First-principles data

According to ωB97X-D3(BJ), gaseous Co(OMe)⁻ (quartet, anion of: methoxocobalt) has a d(Co–O) of 1.876 Å.

According to ωB97X-D3(BJ), gaseous Co(acac) (name: (acetylacetonato)cobalt) has a Co–O distance (center to ligand) of 1.913 Å and an O-Co-O bond angle of 108 degrees.

According to ωB97X-D3(BJ), the gas-phase protolysis CoCp2 + CH3OH → Co(CH3O)Cp + CpH has a new Co–O bond length in the first product of 1.77 Å, a Mayer's bond order for the new cobalt-oxygen bond in the first-listed product of 0.96, a Co Hirshfeld charge (first product) of 0.37 e, a length of the newly formed H–C bond in the second product of 1.11 Å and a Mayer bond order of the second product's new hydrogen–carbon bond of 0.92.